First-principles data

compound & space group & system & method & remark & result \\
\hline
Bi4Te3S3 & Cm & - & PET-OMAD-S+D3(BJ) (machine-learned potential) & - & Voigt–Reuss–Hill shear modulus 14.44 GPa; modulus of elasticity (Hill average) 38.67 GPa; VRH Poisson's ratio 0.339 \\
Au3TaTe4 & P-42m & +2% biaxial strain in the (001) plane & r²SCAN & - & lattice strain perpendicular to the (001) planes -1.382 % \\
ScSeCl & Pmmn & - & LDA & - & calculated band gap 1.28 eV \\
InCuSc2O4 & P-6m2 & - & MACE-MPA-0 (machine-learned potential) & - & elastic constant C$_{44}$ 24.29 GPa; VRH Poisson's ratio 0.323; polycrystalline longitudinal sound velocity 6.375 km s⁻¹; polycrystalline shear wave velocity 3.260 km s⁻¹; Debye temperature (elastic) 453.0 K \\
As$_{2}$CdCs$_{4}$ & R$\bar{3}$m, no. 166 & - & PBEsol & - & hole effective mass m$_{h}$* harmonically averaged over directions 1.116 m0; Voigt–Reuss–Hill shear modulus 5.59 GPa; modulus of elasticity (Hill average) 14.63 GPa; elastic constant C$_{11}$ 21.58 GPa; elastic constant C$_{12}$ 8.81 GPa \\
PuAsTe & P4/nmm & - & PBEsol+SOC & - & electronic DOS in a window of about ±0.2 eV centered on the Fermi energy 2.102 states/eV per atom; maximum local spin moment 4.472 μ_B; maximum absolute site-resolved orbital moment m$_{orb}$ 2.563 μ_B \\
Fe$_{6}$GeMn & P$\bar{6}$m2, no. 187 & uniaxial strain ∥ [11$\bar{2}$0]: +3.6% & PBEsol & doubtful: the cells may differ in a second way, such as a distortion that only some of them made, so their differences needn't come from the stated change & electronic DOS in a window of about ±0.2 eV centered on the Fermi energy 1.040 states/eV per atom \\
C$_{4}$HfSiTa$_{2}$ & P3m1, no. 156 & - & HSE06 & - & volume per atom 13.5 Å³/atom \\